MACE-MPA-0 (machine-learned potential) gives cubic Cu3N (-1.5% uniaxial deformation along [111]) a lowest q = 0 optical phonon frequency ν_opt (minus sign if imaginary) of 85.96 cm^-1.
PBEsol+D3(BJ) gives HfBa2Se4 (I4/mmm, no. 139) ((001) plane strained biaxially by +0.5%) a lowest q = 0 optical phonon frequency ν_opt (minus sign if imaginary) of -42.83 cm^-1.
r2SCAN meta-GGA predicts that MgLa2SiO6 (I4/m) (-2.4% biaxial strain in the (001) plane) has a lowest q = 0 optical phonon frequency ν_opt (minus sign if imaginary) of 82.37 cm^-1, a mean high-frequency relative permittivity of 4.381, a static refractive index n(0) averaged over directions of 2.093 and a refractive index difference n_e − n_o of 0.047.
DFT (PBEsol) gives orthorhombic MgSiN2 (Pna21) (+1.6% biaxial strain in the (001) plane, other dimensions held) a lowest q = 0 optical phonon frequency ν_opt (minus sign if imaginary) of 215.8 cm^-1, a mean high-frequency relative permittivity of 4.472 and a static refractive index n(0) averaged over directions of 2.115.
HISS gives SnCrO2 (P63/mmc, no. 194) a lowest q = 0 optical phonon frequency ν_opt (minus sign if imaginary) of 44.59 cm^-1.
DFT (PBEsol) gives ordered In0.75Al0.25As0.25Sb0.75 (P3m1, no. 156) a lowest q = 0 optical phonon frequency ν_opt (minus sign if imaginary) of 27.71 cm^-1.
r2SCAN meta-GGA gives SnPbTe2 (R3m, no. 160) (-2.4% uniaxial deformation along [1-100]) a lowest q = 0 optical phonon frequency ν_opt (minus sign if imaginary) of 38.52 cm^-1.
MACE-MPA-0+D3(BJ) (machine-learned potential) predicts that Se4O9 (R-3) (-2% biaxial strain in the (0001) plane) has a lowest q = 0 optical phonon frequency ν_opt (minus sign if imaginary) of 68.75 cm^-1.
PET-OMAD-S (machine-learned potential) predicts that AlAg2 (P21/m, no. 11) has a lowest q = 0 optical phonon frequency ν_opt (minus sign if imaginary) of 74.59 cm^-1.
rev-vdW-DF2 predicts that CS2 (Cmce) (at 3 GPa) has a lowest q = 0 optical phonon frequency ν_opt (minus sign if imaginary) of 68.63 cm^-1.
PET-OMat-S (machine-learned potential) predicts that ZnRu3 (P-6m2, no. 187) ((10-10) plane strained biaxially by +2%) has a lowest q = 0 optical phonon frequency ν_opt (minus sign if imaginary) of 78.76 cm^-1.
PET-OMat-S+D3(BJ) (machine-learned potential) predicts that SbN9 (R-3, no. 148) (under 8 GPa pressure) has a lowest q = 0 optical phonon frequency ν_opt (minus sign if imaginary) of 55.10 cm^-1.